* CsVCl₃ (cesium trichlorovanadate(II)) (P6₃/mmc), (0001)-plane biaxial strain: +1.5%: AM05+U+SOC (remark: doubtful) magnetic moment per atom 0.60 μB/atom
* ZnCdMnNbO₆ (P1), ferromagnetic (010) sheets with alternating magnetization: HSE06 magnetic moment per atom 0.00 μB/atom
* Zr₂CrMnCo₂ (Cmcm), (100)-plane biaxial strain: -3%: HSE06 (remark: doubtful: it relaxed to a cell whose proportions differ from the given one's by over 8%) magnetic moment per atom 1.39 μB/atom
* Pt4CoAl5 (P4/mmm): HSE06 magnetic moment per atom 0.13 μB/atom
* PuF₃ (plutonium(III) fluoride) (P6₃/mmc), uniaxial strain ∥ [11-20]: +2.4%: PBEsol magnetic moment per atom 1.25 μB/atom
* Ni₃Se (Cmcm), constrained to the Pd₃Se lattice: vdW-DF2 magnetic moment per atom 0.11 μB/atom
* L21 TaCo₂Al, (110)-plane biaxial strain: -2%: OFR2 magnetic moment per atom 0.50 μB/atom [measured: unstrained TaCo2Al (L2_1, Fm-3m): saturation moment per atom 0.375 μB]
* MgCuMo₂O₈ (P2): r2SCAN magnetic moment per atom 0.08 μB/atom